First-principles data

A neutral Mo-on-W antisite in WMoSi4 in Cmme (36-atom cell, from the pure elements) was studied in DFT (r2SCAN) (remark: doubtful: it includes the strain energy of another functional's geometry), where its defect formation energy equals -0.46 eV.
Neutral V_Si (next to 3 Pd, 2 Pt, 5 Si and 3 Ti) in Ti3Pt2Pd3Si8 in Pm, monoclinic (32-atom cell, from the pure elements) was studied in DFT (r2SCAN) (remark: doubtful: it includes the strain energy of another functional's geometry), where its defect formation energy equals 0.34 eV.
Within DFT (PBEsol), neutral Pd_Si (next to 6 Co, 1 Pd and 6 Si) in Co3PdSi4 in R3, rhombohedral (32-atom cell, from the pure elements) is found to have a defect formation energy of 0.67 eV.
Neutral Te_i in BiSbSeTe2 in P1, triclinic (30-atom cell, from the pure elements) was studied in DFT (LDA) (remark: doubtful: it includes the strain energy of another functional's geometry), where its defect formation energy equals 1.06 eV.
Within DFT (r2SCAN), neutral Cu_Pd in PdCu7 in Pmmm, orthorhombic (32-atom cell, Pd-rich) (remark: doubtful: it includes the strain energy of another functional's geometry) is found to have a defect formation energy of 0.01 eV.
A neutral Ga vacancy (site 1 of 3) in Ga3AlO6 in Cm (30-atom cell, from the pure elements) was studied in PBE+D3(BJ) (remark: doubtful: it includes the strain energy of another functional's geometry), where its defect formation energy equals 9.21 eV.
Within DFT (LDA), neutral V_Se in MoSSe in P-6m2, hexagonal (24-atom cell, from the pure elements) (remark: doubtful: it includes the strain energy of another functional's geometry) is found to have a defect formation energy of 3.07 eV.
A neutral Al vacancy in YSc2AlN4 in P2/m (32-atom cell, from the pure elements) was studied in PET-MAD-S 1.6 (machine-learned potential), where its defect formation energy equals 6.29 eV.
A neutral Mg vacancy in MgY2 in R32 (24-atom cell, Y-rich) was studied in DFT (LDA) (remark: doubtful: it includes the strain energy of another functional's geometry), where its defect formation energy equals 1.70 eV.
Within DFT (PBE), neutral V_Hf in ordered Hf0.5Zr0.5N in P-6m2, hexagonal (36-atom cell, from the pure elements) is found to have a defect formation energy of 3.73 eV.
Neutral Ga_Al in ordered Ga0.75Al0.25N in P3m1, trigonal (32-atom cell, from the pure elements) was studied in PET-OMat-S (machine-learned potential), where its defect formation energy equals 1.85 eV.
Neutral V_Ge (site 1 of 3) in ordered Ge1.5Si1.5N4 in Pm, monoclinic (28-atom cell, from the pure elements) was studied in DFT (PBE), where its defect formation energy equals 8.46 eV.
Within MACE-MPA-0 (machine-learned potential), a neutral As vacancy in Ga4SbAs3 in P-43m (32-atom cell, from the pure elements) is found to have a defect formation energy of 2.22 eV.
Within MACE-MPA-0 (machine-learned potential), neutral Ge_Sn in ordered Ge0.875Sn0.125 in Pmn21, orthorhombic (32-atom cell, Ge-rich) is found to have a defect formation energy of 0.01 eV.
Within PBE+D3(BJ), a neutral S-on-Se antisite in Ti2S3Se in P3m1 (24-atom cell, from the pure elements) is found to have a defect formation energy of -0.42 eV.
Within MACE-MPA-0 (machine-learned potential), neutral V_O (4-fold site) in ordered Hg0.5Zn0.5O in P3m1, trigonal (36-atom cell, from the pure elements) is found to have a defect formation energy of 2.34 eV.
A neutral Al-on-As antisite in zinc-blende AlAs in F-43m (32-atom cell, Al-rich) was studied in DFT (PBEsol), where its defect formation energy equals 3.02 eV.
Within DFT (r2SCAN), neutral V_C in Ti3CN2 in P-3m1, trigonal (24-atom cell, from the pure elements) is found to have a defect formation energy of 1.47 eV.
A neutral I vacancy (site 2 of 4) in Cs3La3Si2I4 in Cc (24-atom cell, from the pure elements) was studied in AM05 (remark: doubtful: it includes the strain energy of another functional's geometry), where its defect formation energy equals 4.23 eV.
Within r²SCAN+D3(BJ), neutral V_S (site 1 of 2) in lithium orthothioborate in Pnma, orthorhombic (28-atom cell, from the pure elements) (remark: doubtful: it includes the strain energy of another functional's geometry) is found to have a defect formation energy of 4.31 eV.
Within PBE+D3(BJ), neutral Se_S (site 2 of 5) in NbW3S5Se3 in Cm, monoclinic (24-atom cell, from the pure elements) is found to have a defect formation energy of 0.60 eV.
Within optB86b-vdW, neutral V_Sn in ordered Sn0.5Ge0.5S0.5Se0.5 in R3m, rhombohedral (28-atom cell, from the pure elements) (remark: doubtful: it includes the strain energy of another functional's geometry) is found to have a defect formation energy of 1.31 eV.
Within DFT (PBEsol), a neutral W vacancy in HfWO5 in Pmma (28-atom cell, from the pure elements) (remark: doubtful: it includes the strain energy of another functional's geometry) is found to have a defect formation energy of 16.37 eV.
A neutral Ga interstitial in AgCuGa2O4 in P-6m2 (32-atom cell, from the pure elements) was studied in PET-OMat-S (machine-learned potential), where its defect formation energy equals 2.34 eV.
Neutral V_N (next to 6 Ti) in HfTi2N3 in P-3m1, trigonal (24-atom cell, from the pure elements) was studied in DFT (r2SCAN), where its defect formation energy equals 3.19 eV.
A neutral Sn vacancy in SnSiO4 in Cmmm (24-atom cell, from the pure elements) was studied in WC (remark: doubtful: it includes the strain energy of another functional's geometry), where its defect formation energy equals 8.56 eV.
Within PET-OMAD-S (machine-learned potential), neutral V_Sb (site 3 of 4) in ordered Sb2Te1.5Se1.5 in P1, triclinic (30-atom cell, from the pure elements) is found to have a defect formation energy of 1.31 eV.
Neutral V_Ba in cubic barium zirconium oxide (40-atom cell, from the pure elements) was studied in DFT (PBEsol), where its defect formation energy equals 8.84 eV.
Within DFT (PBE), neutral V_N (site 3 of 3) in GaAl5N6 in P31m, trigonal (36-atom cell, from the pure elements) is found to have a defect formation energy of 5.19 eV.
Within DFT (r2SCAN), neutral V_Na in ordered K2NaAlAs1.5P0.5 in P1, triclinic (24-atom cell, from the pure elements) (remark: doubtful: it includes the strain energy of another functional's geometry) is found to have a defect formation energy of 1.68 eV.
Within BLYP, neutral Ir_Mn in half-Heusler IrMnSb (24-atom cell, from the pure elements) (remark: doubtful: it includes the strain energy of another functional's geometry) is found to have a defect formation energy of 1.26 eV.
Neutral V_S in 1T-niobium(IV) sulfide (under +1% of biaxial strain in the (0001) plane, 27-atom cell, Nb-rich) was studied in r²SCAN+rVV10 (remark: doubtful: it includes the strain energy of another functional's geometry), where its defect formation energy equals 0.18 eV.